{"compound": "ordered SnSe0.5S0.5", "space_group": "#26", "method": "derived from a calculation of effective masses (r2SCAN on HSE06+D3's structure, without spin-orbit coupling)", "r2SCAN hole effective mass averaged in the layer plane [m_0]": 0.27}
{"compound": "AgSbI4", "space_group": "C2/m", "method": "derived from a calculation of effective masses (r2SCAN on HSE06+D3's structure, without spin-orbit coupling)", "r2SCAN hole effective mass averaged in the layer plane [m_0]": 0.92}
{"compound": "InOI", "space_group": "#59", "method": "r2SCAN", "r2SCAN hole effective mass averaged in the layer plane [m_0]": 0.67}